First-principles data

Pt$_{3}$Pd$_{3}$Ge$_{8}$ (P2/m) | PBEsol | volume 17.3 Å³/atom
TaW2 (C2/m), (100) surface, 9.6 Å film | PBEsol | density of states within about 0.2 eV of the Fermi energy 1.185 states/eV per atom
Ti$_{2}$GaCuO$_{6}$ (R3) | HSEsol | computed largest spacing between adjacent energy levels near the Fermi level 2.181 eV | computed energy gap between occupied and unoccupied states 2.181 eV
InFeHf$_{2}$ (1 1 0) (P4/mmm), 6.4-Å-thick slab | HISS (remark: doubtful) | density of states within about 0.2 eV of the Fermi energy 0.597 states/eV per atom
Ag$_{2}$BC$_{11}$F$_{10}$ (Cm), long dopant–dopant distance | HLE16 | total magnetization of the cell 2 μ_B | largest local magnetic moment (spin contribution) 0.242 μ_B
V$_{2}$Ti$_{3}$ZrC$_{6}$ (1 0 0) (C2/m), 13.7-Å-thick slab | HSE06 | work function φ 4.27 eV
Zn$_{8}$Au$_{3}$ (C2/m) | HSE06 | computed band gap 0.00 eV
AgNiPt$_{4}$ (1 1 0) (P4/mmm), 3.9-Å-thick slab | LDA | net magnetization 0.19 Bohr magnetons per atom
HfSe5 (Cmcm), sheet, 2 layers | r2SCAN+D3(BJ) | mean distance to the closest neighbouring atom 2.539 angstrom | z$_{max}$ − z$_{min}$ of the atomic positions 12.06 angstrom | avg. interlayer spacing 6.876 angstrom
W2V2S7Se (P3m1) | HSE06+D3(BJ) | density of states within about 0.4 eV of the Fermi energy 0.040 states/eV per atom | spin polarization P close to the Fermi level 48.65 % | largest local magnetic moment (spin contribution) 1.164 μ_B
CuAg$_{8}$, (100)-oriented slab, ≈9-Å-thick layer, film plane {731} in the underlying cubic frame | r2SCAN | density of states within about 0.2 eV of the Fermi energy 0.257 states/eV per atom
TbRu2P2 (I4/mmm), (100) surface, 6.0 Å film | r2SCAN | γ$_{surf}$ 1.97 J/m²
SnInYBr$_{6}$ (P312) | PBEsol | computed largest spacing between adjacent energy levels near the Fermi level 2.657 eV | computed energy gap between occupied and unoccupied states 2.657 eV
ordered Sr$_{0.8}$Ca$_{0.2}$O (1 1 0) (I4/m), 22.6-Å-thick slab | r2SCAN+D4 | conduction band minimum below the vacuum level 0.80 eV
GaCu₂AuTe₄ (I4̄2m), substitutional Si on the Ga site (SiGa), 1 out of 4 | PBEsol | energy of substitution 0.53 eV
Sr$_{2}$TeBr$_{2}$ (R-3m), neutral Te antisite on the Br site ($\mathrm{Te_{Br}}$), 35-atom simulation cell, with respect to the elemental phases | MACE-MPA-0+D3(BJ) (machine-learned potential) | formation energy 2.18 eV